Si-doped polar orthorhombic HfO2 (Pca2₁) with Si on 6.25% of cation sites, +1% biaxially strained (001) film, disorder represented by a single Hf30Si2O64 SQS, concerted polarization flip along the tetragonal pathway
functional: r2SCAN+rVV10
remark: the polar phase is strongly distorted; the tetragonal structure is distorted
average volume per cation in the transition-state structure: 33.54 Å^3
computed band gap E_g (at the transition state): 4.93 eV

m-phase Hf0.5Zr0.5O2 (P21/c) with a silicon content of 6.25% of all cations, -1% biaxial strain relative to the polar phase's (111) plane, lowest-energy orientation for this phase, one Hf15Zr15Si2O64 SQS cell
functional: r2SCAN+rVV10
remark: the monoclinic phase is strongly distorted
cell volume divided by the number of cation sites: 34.65 Å^3
mean in-plane stress (tensile positive): 1.6 GPa

antipolar orthorhombic (Pbca) Hf0.5Zr0.5O2 with Ge on 3.12% of cation sites and uncompensated O vacancies on 1.56% of O sites, stress-free, Zr16Hf15GeO63 SQS supercell, one configuration
functional: r2SCAN+rVV10
cell volume divided by the number of cation sites: 33.38 Å^3

Pca2_1 ZrO2:La with 6.25% La on the cation sublattice and 1.56% compensating plus 3.12% uncompensated V_O on the O sublattice, stress-free, Zr30La2O61 SQS supercell, one configuration
functional: r2SCAN+rVV10
cell volume divided by the number of cation sites: 34.39 Å^3
mean polar off-site displacement of the anion sublattice from fluorite: 0.281 Å

layered hexagonal Al0.75Sc0.25N alloyed with Ga (50% of the cation sublattice), flat layers imposed, stress-free, Ga24Sc12Al12N48 SQS supercell, one configuration
functional: r2SCAN+rVV10
cell volume divided by the number of cation sites: 22.43 Å^3
ratio of lattice constants c/a: 1.309

aluminum- and titanium-doped HfO2 in the nonpolar Pbcn o-phase (6.25% and 3.12% of cation sites, respectively) with a compensating oxygen deficiency of 1.56% of the O sites, stress-free, Hf29Al2TiO63 SQS supercell, one configuration
functional: r2SCAN+rVV10
cell volume divided by the number of cation sites: 35.55 Å^3

ZB Al0.75Sc0.25N containing 4.17% yttrium (cation basis), stress-free, Al34Sc12Y2N48 SQS supercell, one configuration
functional: r2SCAN+rVV10
cell volume divided by the number of cation sites: 23.18 Å^3

layered hexagonal ZnO alloyed with Be (16.7% of the cation sublattice), flat layers imposed, stress-free, Zn40Be8O48 SQS supercell, one configuration
functional: r2SCAN+rVV10
cell volume divided by the number of cation sites: 21.24 Å^3
ratio of lattice constants c/a: 1.410

tetragonal (P42/nmc) HfO2 with La on 6.25% of the cation sites and compensating vacancies on 1.56% of the O sites, clamped to the polar phase's (111) plane at +1% biaxial strain, in its own lowest orientation, one quasi-random Hf30La2O63 cell
functional: r2SCAN+rVV10
remark: the tetragonal cell is distorted, and is tetragonal only on average
cell volume divided by the number of cation sites: 33.99 Å^3
mean in-plane stress (tensile positive): 1.6 GPa

layered hexagonal ZnO alloyed with Mg (33.3% of the cation sublattice), flat layers imposed, epitaxially strained to the (0001) plane of the wurtzite phase at +2% biaxial strain, single Zn32Mg16O48 SQS
functional: r2SCAN+rVV10
cell volume divided by the number of cation sites: 21.49 Å^3
ratio of lattice constants c/a: 1.377
mean in-plane stress (tensile positive): -13.2 GPa

rock salt Al0.75Sc0.25N with B on 2.08% of the cation sites, stress-free, one quasi-random Al35Sc12BN48 cell
functional: r2SCAN+rVV10
cell volume divided by the number of cation sites: 18.16 Å^3

tetragonal HfO2 (P42/nmc), on a (001) polar-phase template at 0% epitaxial strain, each phase in its own minimum-energy orientation
functional: r2SCAN+rVV10
cell volume divided by the number of cation sites: 33.12 Å^3
mean in-plane stress (tensile positive): 0.5 GPa

vacancy-compensated Sc-doped Pca2₁ HfO2, Sc on 12.5% of cation sites and vacancies on 3.12% of O sites, (001)-oriented film at -2% biaxial strain, single Hf28Sc4O62 special quasirandom structure
functional: r2SCAN+rVV10
cell volume divided by the number of cation sites: 32.19 Å^3
mean polar off-site displacement of the anion sublattice from fluorite: 0.248 Å
mean in-plane stress (tensile positive): -9.9 GPa

antipolar Pbca phase of ZrO2 with 6.25% Ge substitution on the cation sublattice, -1% biaxial strain relative to the polar phase's (111) plane, lowest-energy orientation for this phase, one Zr30Ge2O64 SQS cell
functional: r2SCAN+rVV10
cell volume divided by the number of cation sites: 33.18 Å^3
mean in-plane stress (tensile positive): -1.0 GPa

monoclinic P21/c ZrO2, on a (111) polar-phase template at -1% epitaxial strain, each phase in its own minimum-energy orientation
functional: r2SCAN+rVV10
remark: the monoclinic phase is strongly distorted
cell volume divided by the number of cation sites: 35.21 Å^3
mean in-plane stress (tensile positive): 0.2 GPa

antipolar orthorhombic (Pbca) HfO2 with Gd on 12.5% of the cation sites, Ge on 6.25% of the cation sites and compensating vacancies on 3.12% of the O sites, stress-free, one quasi-random Hf26Gd4Ge2O62 cell
functional: r2SCAN+rVV10
remark: a more distorted form of the stress-free antipolar phase is lower
cell volume divided by the number of cation sites: 33.62 Å^3